Simulation summary

When a surface O atom (bonded to 2 Ga; accepting an H bond from N; 1.8 Å below the adsorbate-free surface's top heavy atom; one of 2 alike) beside reacted Hf(NMe2)4 (turned into C8H26HfN4 (with H2 from the slab, on O)) on OH-covered β-Ga<sub>2</sub>O<sub>3</sub>(010) (terminal hydroxyl density 5.8 nm⁻², bridging hydroxyl density 5.8 nm⁻²) (surface coverage 0.73 nm⁻²) is calculated with PBEsol ΔSCF on r²SCAN+rVV10 geometries (remark: its lab check passed, but had no case like this; other products may be lower), the BE(O 1s) relative to E<sub>vac</sub> of the surface prior to adsorption (single-line experimental calibration) is 534.74 eV and the E<sub>B</sub>(O 1s) − E<sub>B</sub>(substrate O 1s) is -1.04 eV. We ran DFT-PBEsol on the band of the antisymmetric N-H stretch of NH2 bonded to Hf and Si (one mode per cell) at the reacting site after the step N-Hf(NH2)(NMe2)2* + NH3 → N-Hf(NH2)2(NMe2)* + HNMe2 (earlier: Hf(NMe2)4 binds at N-H and loses NMe2 as HNMe2, then NH3 replaces the grafted group's NMe2 with NH2, releasing HNMe2) on β-Si<sub>3</sub>N<sub>4</sub>(0001) functionalized with NH<sub>2</sub> at 6.0/nm² and NH at 6.0/nm² (1.5 nm² supercell) (remark: not checked against measurements; another conformer than in r2SCAN+rVV10; the product may have lower forms) and found that its IR intensity per cell from the dynamic dipole normal to the surface is 0.5 km/mol. We ran DFT-r2SCAN on an additional atom of aluminum in AlCu<sub>3</sub> in Pmmn, no. 59 (on the Cu sublattice, displacing the host Cu, axes chosen with a < b) (remark: a host atom left its site as it relaxed; may depend on the cell's size; another form has nearly the same energy) and found that its relaxation volume V<sub>rel</sub> calculated with a supercell of 192 lattice sites is 26.2 Å^3, its shortest defect–Cu distance is 2.53 Å and its QTAIM charge of the Al defect atom is 1.44 e. When a neutral B atom on In's site in clean (2×2)-reconstructed InN(0001) with indium adatoms (surface cell area 1.30 nm²) is calculated with r²SCAN+rVV10 (remark: its electronic state is in doubt), the average bond length between B in the third atomic layer and its host neighbors is 1.66 Å. We ran RPBE//rev-vdW-DF2 on the reaction Ni(tmeda)Cl<sub>2</sub>* + AlH<sub>3</sub>* → Ni(tmeda)Cl* + AlH<sub>3</sub>Cl* on Al-terminated NiAl(100) (tmeda: tetramethylethylenediamine) (remark: this method puts whole depositions too far uphill) and found that its reaction energy E<sub>rxn</sub>, non-interacting separate adsorbates is -0.46 eV. When planar-constrained hexagonal h-GaN with 16.7% of the cations replaced by Mg and 16.7% by Zr (+2% biaxial strain relative to the wurtzite phase's (0001) plane, one Ga<sub>32</sub>Mg<sub>8</sub>Zr<sub>8</sub>N<sub>48</sub> SQS cell) is calculated with DFT-r2SCAN (remark: not checked against measurements), the unit-cell dimension a is 3.359 Å and the c is 4.778 Å. We ran r²SCAN on r²SCAN+rVV10 geometries on the adsorbed product of the step BCl3 → BCl2* + Cl* on adsorbate-free Cu(111) (surface coverage 1.14 nm⁻²) (remark: the product may have lower forms) and found that its work function with the adsorbate present is 4.99 eV. When an N atom (bonded to 2 C and Zr, and to Al of the surface) of intact adsorbed ZrCp(NMe2)3 on a-Al<sub>2</sub>O<sub>3</sub> functionalized with OH at 7.2 groups/nm² (surface coverage 0.45 nm⁻²) is calculated with r²SCAN on r²SCAN+rVV10 geometries (remark: one small patch, and a learned potential made the glass; the surface is metastable, as it has a lower form; at best metastable, as a reacted form is lower; a bond of the surface opens), the Bader effective charge of nitrogen in the ground state is -1.39 e, the Bader charge on core-ionised N, counting the hole's positive charge is -1.26 e and the change in adsorbate Bader electron population from the ground state to the core-hole state (overestimates electron transfer) is 0.12. When Ge on Al's site next to Ti on Al's site in wurtzite AlN in P63mc (charge -1, spin 1/2, about Cs symmetry, nucleus: Al with 4 N at 1.86 to 1.90 Å, 3.32 Å from the atom with the most spin, mean of 2 alike) is calculated with DD-PBE0 on HSE06 geometries (remark: the isotropic part lacks core polarization), the isotropic ²⁷Al HFCC is 15.3 MHz and the b(²⁷Al) = (A<sub>∥</sub> − A<sub>iso</sub>)/2 is 1.20 MHz. When an In atom (bonded to 6 O; 2.88 Å from the defect) at interstitial H (charge +1; as a hydroxyl; nearest metals Ga at 2.4 Å, Zn at 2.5 Å, Ga at 2.7 Å, Zn at 2.8 Å and In at 2.9 Å) in non-crystalline In–Ga–Zn oxide with [In]:[Ga]:[Zn] = 1:1:2 is calculated with LAK on r²SCAN geometries (remark: such values missed their lab check, which had only other elements; a learned potential made the glass; the sign means little, as η is near 1), the ¹¹⁵In C_Q is -215 MHz. We ran r²SCAN+rVV10 on polar orthorhombic (Pca21) HfO<sub>2</sub> with Sc on 12.5% of the cation sites and W on 6.25% of the cation sites (zero pressure, one Hf<sub>26</sub>Sc<sub>4</sub>W<sub>2</sub>O<sub>64</sub> SQS) and found that its mass density is 9.786 g/cm³ and its effective polar phonon wavenumber is 306 cm⁻¹. We ran HSE06 on r²SCAN geometries on a Ga atom (with a share of the trapped electrons; neighbours O at 1.89, 1.92 and 1.94 Å; nearest metal Zn at 2.46 Å; 1.58 Å from the defect) at an O vacancy holding one H (charge -1; as H on metal; the missing O was bonded to 1 Ga and 3 Zn; nearest metals Ga at 1.6 Å, Zn at 1.7 Å, Zn at 2.1 Å, Zn at 2.2 Å and Zn at 3.0 Å) in amorphous Ga-Zn-O with Ga:Zn = 1:5 (remark: such values missed their lab check; a learned potential made the glass; it may ionize in a larger cell; metals trap two of the electrons, and in HSE06 such forms are almost never as stable as charge +1) and found that its ⁷¹Ga quadrupolar coupling constant C_Q is -19.7 MHz and its electric-field-gradient (EFG) asymmetry η is 0.46.